Simulation summary

Formula, Symmetry, Method, N(E) within ~0.4 eV of E_F [states/eV per atom]
TaNb2WO8, Imm2, optPBE-vdW, 0.429